cubic Cu3Ga (space group Pm-3m) by r2SCAN meta-GGA → interband contribution to ε_2 at 0.5 eV 38, interband contribution to ε_2 at 0.75 eV 15, interband contribution to ε_2 at 1 eV 4.7, interband contribution to ε_2 at 1.25 eV 2.7, interband contribution to ε_2 at 1.5 eV 3.4, interband contribution to ε_2 at 2 eV 12
CaRuIrAs2 (space group I-4m2) by r2SCAN meta-GGA → interband contribution to ε_2 at 3 eV 10, interband contribution to ε_2 at 5 eV 9.6
Y6MgZn (space group I4/mmm) by r2SCAN meta-GGA → interband contribution to ε_2 at 0.5 eV 51, interband contribution to ε_2 at 0.75 eV 32, interband contribution to ε_2 at 1 eV 28, interband contribution to ε_2 at 1.25 eV 26, interband contribution to ε_2 at 1.5 eV 22, interband contribution to ε_2 at 2 eV 14
rhombohedral Sc4RhZn2Ga (space group R-3m) by r2SCAN meta-GGA → interband contribution to ε_2 at 3 eV 14, interband contribution to ε_2 at 5 eV 9.0
orthorhombic LaIrZn3 (space group Cmcm) by r2SCAN meta-GGA → interband contribution to ε_2 at 3 eV 14, interband contribution to ε_2 at 5 eV 6.2
cubic YScZnGa (space group F-43m) by r2SCAN meta-GGA → interband contribution to ε_2 at 0.5 eV 12, interband contribution to ε_2 at 0.75 eV 14, interband contribution to ε_2 at 1 eV 15, interband contribution to ε_2 at 1.25 eV 20, interband contribution to ε_2 at 1.5 eV 33, interband contribution to ε_2 at 2 eV 24
orthorhombic Mg3Ag2Zn (space group Cmmm) by r2SCAN meta-GGA → interband contribution to ε_2 at 0.5 eV 43, interband contribution to ε_2 at 0.75 eV 35, interband contribution to ε_2 at 1 eV 24, interband contribution to ε_2 at 1.25 eV 26, interband contribution to ε_2 at 1.5 eV 36, interband contribution to ε_2 at 2 eV 17
hexagonal Zr6PtAl2 (space group P-62m) by r2SCAN meta-GGA → interband contribution to ε_2 at 0.5 eV 47, interband contribution to ε_2 at 0.75 eV 32, interband contribution to ε_2 at 1 eV 23, interband contribution to ε_2 at 1.25 eV 20, interband contribution to ε_2 at 1.5 eV 21, interband contribution to ε_2 at 2 eV 23
orthorhombic Ca4Au3Ga (space group Pmm2) by r2SCAN meta-GGA → interband contribution to ε_2 at 3 eV 6.5, interband contribution to ε_2 at 5 eV 4.8
tetragonal ZrTi2PdN (space group P4/mmm) by r2SCAN meta-GGA → interband contribution to ε_2 at 3 eV 9.9, interband contribution to ε_2 at 5 eV 7.7
CuAg8Ga2 (space group C2/m) by r2SCAN meta-GGA → interband contribution to ε_2 at 3 eV 5.9, interband contribution to ε_2 at 5 eV 3.7
monoclinic SmCH (space group C2/m) by r2SCAN meta-GGA → interband contribution to ε_2 at 0.5 eV 28, interband contribution to ε_2 at 0.75 eV 27, interband contribution to ε_2 at 1 eV 24, interband contribution to ε_2 at 1.25 eV 17, interband contribution to ε_2 at 1.5 eV 14, interband contribution to ε_2 at 2 eV 9.4
YNbGa (space group P4/nmm) by r2SCAN meta-GGA → interband contribution to ε_2 at 3 eV 14, interband contribution to ε_2 at 5 eV 6.3
rhombohedral Ca4PtAu2 (space group R-3m) by r2SCAN meta-GGA → interband contribution to ε_2 at 0.5 eV 58, interband contribution to ε_2 at 0.75 eV 88, interband contribution to ε_2 at 1 eV 48, interband contribution to ε_2 at 1.25 eV 23, interband contribution to ε_2 at 1.5 eV 12, interband contribution to ε_2 at 2 eV 5.6
Sc4Ir3Ag (space group R-3m) by r2SCAN meta-GGA → interband contribution to ε_2 at 3 eV 7.9, interband contribution to ε_2 at 5 eV 12
La2Cu3Si5 (space group Ibam) by r2SCAN meta-GGA → interband contribution to ε_2 at 3 eV 16, interband contribution to ε_2 at 5 eV 8.8